First-principles data

crystal; symmetry; theory; bulk modulus [GPa]
Pd₄Au₄Ag; I4/mmm; PBEsol; 181